Crystal	Case	Functional	Remark	net number of Cu atoms deposited per unit area per cycle at 100 °C [atoms/nm²]
thermal ALD of Cu on Cu(111) from [Cu(iPr-amd)]2, then O2, then NH3	doses: 10 Pa for 2 s then 100 Pa for 10 s then 100 Pa for 10 s, with 5 s purges, iPr-amd: N,N'-diisopropylacetamidinate	a mean-field microkinetic model on rev-vdW-DF2 (worse than guessing on published processes)	this model missed its lab check; the precursor already loosens a ligand as it lands; the model has no sink for the precursor's carbon, so any that stays limits growth; saturation is unsure, as dense layers rebuild the surface; no growth of Cu, with solid CuO favoured; that may be false, as this functional puts deposition too far uphill	0.00